First-principles data

According to LDA, monoclinic La$_{4}$H$_{3}$F$_{9}$ (space group Cm, monoclinic) (remark: doubtful: it includes the strain energy of another functional's geometry) has an alloy formation enthalpy from the P63/mmc parent compounds LaF$_{3}$ and LaH$_{3}$ of 38.65 meV per atom.